First-principles data

Compound  Symmetry  Functional  Remark  Mean electron mass [m_e]
Sr$_{2}$ZnAs$_{2}$  I4/mmm  PBEsol  doubtful: the gap is so narrow that the bands may be inverted  0.41